Task: estimate the r2SCAN+SOC result for the (100) surface plane of InGaNSb in Pmn2$_{1}$ (7.6 Å film).
Answer: calculated band gap 0.96 eV

Q: What does DFT-r2SCAN give for L12 MnNi$_{3}$ in Pm$\bar{3}$m?
A: The electronic DOS in a window of about ±0.4 eV centered on the Fermi energy is 0.658 states/eV per atom, the spin polarization near the Fermi level is -19.96 % and the maximum local spin moment is 3.559 μB.
Measurements on it find an ordered moment of 3.18 μB (Cu3Au type, ordered, for Mn, 298 K, neutron diffraction).

Task: estimate the SevenNet-l3i5 (machine-learned potential) result for Sn$_\text{Ge}$ (site 1 of 2) in Si$_{3}$CGe$_{2}$ in P3m1 (1 in 8) (remark: doubtful: it relaxed to a cell whose proportions differ from the given one's by over 8%).
Answer: substitution energy 1.01 eV

Task: estimate the r2SCAN+D3(BJ) result for a 2D slab of Bi$_{5}$SbS$_{4}$Te$_{5}$ in Cm (1 layer).
Answer: formation energy -0.24 eV per atom

Q: What does DFT-PBEsol give for Pb substituting for Si in La2AlSi in Pmc21 (1 in 8)?
A: The electronic DOS in a window of about ±0.4 eV centered on the Fermi energy is 0.919 states/eV per atom.

Q: What does HSEsol give for neutral v$_\text{Ta}$ (site 3 of 3) in Hf$_{2}$Ta$_{3}$Mo$_{3}$C$_{8}$ in P1 (32-atom cell) (remark: doubtful: the cells may differ in a second way, such as a distortion that only some of them made, so their differences needn't come from the stated change)?
A: The electronic DOS in a window of about ±0.4 eV centered on the Fermi energy is 0.186 states/eV per atom.

Q: What does r2SCAN+D3(BJ) give for Ba substituting for Ti in 1T-TiS2 in P-3m1 (11.1% Ba)?
A: The relative change in volume per atom is 6.571 %.

Task: estimate the DFT-PBEsol result for neutral v$_\text{Rh}$ (10-fold site) in CuRh$_{2}$Sn$_{2}$ in Pmma (30-atom cell, from the pure elements).
Answer: ΔE$_{f}$ 0.92 eV

Q: What does DFT-HSE06 give for the (110) surface of VW3 in Fm-3m (8.8 Å film)?
A: The work function φ is 4.88 eV.

Q: What does DFT-PBEsol give for FeNi$_{4}$ in I4/m?
A: The electronic DOS in a window of about ±0.4 eV centered on the Fermi energy is 1.157 states/eV per atom, the spin polarization near the Fermi level is -56.33 %, the polycrystalline shear modulus in the Voigt-Reuss-Hill approximation is 103.2 GPa, the polycrystalline Young's modulus (Hill) is 268.5 GPa, the maximum local spin moment is 2.720 μB and the Poisson's ratio (Hill) is 0.300.

Task: estimate the optPBE-vdW result for Ti$_\text{Zr}$ (11-fold site) in Hf$_{2}$Zr$_{7}$ in P$\bar{6}$2m (1 in 21) (remark: doubtful: it includes the strain energy of another functional's geometry).
Answer: substitution energy 0.10 eV

Task: estimate the DFT-r2SCAN result for Hf4RuZn3 in P4/mmm.
Answer: lattice parameter a 3.253 Å, c-axis lattice parameter 13.19 Å, ρ$_{calc}$ 12.03 g/cm³, ⟨d$_{NN}$⟩ 2.820 Å and minimum distance between any two atoms 2.804 Å

Task: estimate the DFT (LDA) result for neutral Y$_\text{i}$ in YNbSn in P4/nmm (24-atom cell, from the pure elements) (remark: doubtful: it includes the strain energy of another functional's geometry).
Answer: ΔE$_{f}$ 2.43 eV

Task: estimate the DFT-r2SCAN result for the (100) surface of monoclinic HfO2 in P21/c (15.1 Å film).
Answer: E$_{vac}$ − E$_{VBM}$ 7.53 eV

Q: What does DFT-HSE06 give for the (100) surface plane of ScZrTi$_{2}$P$_{2}$ in I4mm (7.3 Å film)?
A: The electronic DOS in a window of about ±0.2 eV centered on the Fermi energy is 0.608 states/eV per atom.

Q: What does r2SCAN+rVV10 give for a neutral Cr interstitial in RbScCr2O8 in C2/m (36-atom cell, from the pure elements) (remark: doubtful: it includes the strain energy of another functional's geometry)?
A: The ΔE$_{f}$ is -0.78 eV.

Task: estimate the MS0 result for the (001) surface plane of K$_{2}$TiBr$_{4}$I$_{2}$ in C2/m (12.5 Å film) (remark: doubtful: it includes the strain energy of another functional's geometry).
Answer: γ$_{surf}$ 0.06 J/m2

Q: What does r2SCAN+D3(BJ) give for Sb$_{2}$AsTeS in C2/m?
A: The ρ$_{calc}$ is 5.742 g/cm³, the ⟨d$_{NN}$⟩ is 2.569 Å, the lattice parameter a is 11.34 Å, the b lattice parameter is 4.071 Å, the c-axis lattice parameter is 13.08 Å and the conventional-cell β is 113.7 deg.

Q: What does rVV10 give for a neutral In vacancy (site 4 of 4) in In4Se3S in R3m (32-atom cell) (remark: doubtful)?
A: The total spin magnetic moment of the cell is 0.197 μB and the maximum local spin moment is 0.050 μB.

Task: estimate the r2SCAN+D3(BJ)-ATM result for Ti$_\text{Zr}$ (15-fold site) in MgZr$_{3}$N in Cmcm (1 in 18).
Answer: substitution energy 0.43 eV

Task: estimate the MS2 result for neutral v$_\text{Si}$ (site 1 of 2) in Mg$_{2}$Si (dimagnesium silicide) in P$\bar{6}$2m (54-atom cell, Mg-rich) (remark: doubtful: it includes the strain energy of another functional's geometry).
Answer: ΔE$_{f}$ 1.16 eV

Task: estimate the HISS result for the (110) surface plane of CoCr$_{2}$Se$_{4}$ in C2/m (3.4 Å film).
Answer: net spin moment 1.00 Bohr magnetons per atom

Task: estimate the DFT-PBEsol result for the (0001) surface plane of Mg$_{3}$Y$_{2}$Au$_{4}$ in P$\bar{3}$m1 (9.5 Å film).
Answer: electronic DOS in a window of about ±0.2 eV centered on the Fermi energy 0.588 states/eV per atom

Task: estimate the DFT-HSE06 result for the (010) surface of InGaPAs in Pmm2 (10.2 Å film).
Answer: calculated minimum direct energy gap 1.487 eV